First-principles data

Q: What does r2SCAN ΔSCF on r2SCAN+rVV10 geometries give for a surface Ga atom (bonded to 4 O, and to Cl of the adsorbate; 1.8 Å below the adsorbate-free surface's top heavy atom) beside intact adsorbed SiHCl3 on bare amorphous InGaZnO4 (coverage 0.86 per nm²) (remark: its lab check passed, but had no case like this; one small patch, and a learned potential made the glass; partly dissociated, with a bond stretched by over 18%; its calibration, in a metal, may not carry over; at best metastable, as a reacted form is lower)?
A: The gallium 2p3/2 ionisation energy referred to the adsorbate-free surface's vacuum level after calibration against a single measured line is 1123.12 eV.

Task: estimate the HSE06 ΔSCF on r2SCAN+rVV10 geometries result for a surface Ga atom (bonded to 3 As, and to Cl of the adsorbate; 0.5 Å below the adsorbate-free surface's top heavy atom) beside intact adsorbed HfCl4 on bare GaAs(110) (coverage 0.74 per nm²) (remark: its lab check passed, but had no case like this; its calibration, in a metal, may not carry over).
Answer: gallium 2p3/2 ionisation energy referred to the adsorbate-free surface's vacuum level after calibration against a single measured line 1122.06 eV

Task: estimate the PBEsol ΔSCF on r2SCAN+rVV10 geometries result for a surface Ga atom (bonded to 3 N, and to C of the adsorbate; 0.2 Å above the adsorbate-free surface's top heavy atom) beside reacted SiMe3Cl (split into C2H6ClSi (on Ga and N) and CH3 (on Ga)) on bare GaN(10-10) (coverage 1.01 per nm²) (remark: its lab check passed, but had no case like this; its calibration, in a metal, may not carry over; other products may be lower).
Answer: gallium 2p3/2 ionisation energy referred to the adsorbate-free surface's vacuum level after calibration against a single measured line 1121.86 eV

Task: estimate the r2SCAN ΔSCF on r2SCAN+rVV10 geometries result for a Ga atom (bonded to 3 N) of gaseous tris(dimethylamido)gallium (Ga(NMe2)3) (free molecule) (remark: its lab check passed, but lacked some of these elements; its calibration, in a metal, may not carry over).
Answer: E_B(Ga 2p3/2) (E_vac = 0, calibrated to one experimental line) 1122.61 eV

Q: What does PBEsol ΔSCF on r2SCAN+rVV10 geometries give for a Ga atom (in ClGa; bonded to Cl, and to 3 Ru of the surface) of reacted GaCl3 (split into ClGa (on Ru) and 2 × Cl (on Ru)) on Ru(0001)-p(2×2)-O (θ = 1/4, hcp sites) (surface coverage 0.99 nm⁻²) (remark: its lab check passed, but had no case like this; its calibration, in a metal, may not carry over; other products may be lower)?
A: The Ga 2p3/2 core-level binding energy (CLBE, Fermi-level reference, aligned to one measured peak) is 1116.67 eV.

Q: What does HSE06 ΔSCF on r2SCAN+rVV10 geometries give for a Ga atom (in C2H6Ga; bonded to 2 C, and to F of the surface) of reacted GaMe3 (split into C2H6Ga (on F) and CH3 (on Al)) on amorphous Al₂O₃ bearing 7.2 fluorine atoms per square nanometer (surface coverage 0.90 nm⁻²) (remark: its lab check passed, but had no case like this; one small patch, and a learned potential made the glass; the surface is metastable, as it has a lower form; its calibration, in a metal, may not carry over; other products may be lower)?
A: The gallium 2p3/2 ionisation energy referred to the adsorbate-free surface's vacuum level after calibration against a single measured line is 1125.63 eV.

Q: What does HSE06 ΔSCF on r2SCAN+rVV10 geometries give for a surface Ga atom (bonded to 4 O, and to N of the adsorbate; 1.8 Å below the adsorbate-free surface's top heavy atom) beside the adsorbed product of the step OH* + aniline → NHPh* + H2O on hydroxylated (010) face of beta-Ga₂O₃ bearing 5.8 terminal and 5.8 bridging OH groups per square nanometer (surface coverage 0.73 nm⁻²) (remark: its lab check passed, but had no case like this; its calibration, in a metal, may not carry over; the product may have lower forms)?
A: The gallium 2p3/2 ionisation energy referred to the adsorbate-free surface's vacuum level after calibration against a single measured line is 1122.37 eV.

Q: What does HSE06 ΔSCF on r2SCAN+rVV10 geometries give for a Ga atom (in C2H6Ga; bonded to 2 C, and to Cl of the surface) of reacted GaMe3 (split into C2H6ClGa (with Cl from the slab, with no bond to the surface) and CH3 (on Si)) on Cl-terminated Si(100)-(2×1) (one Cl per dimer atom) (surface coverage 0.85 nm⁻²) (remark: its lab check passed, but had no case like this; its calibration, in a metal, may not carry over; other products may be lower)?
A: The gallium 2p3/2 ionisation energy referred to the adsorbate-free surface's vacuum level after calibration against a single measured line is 1123.25 eV.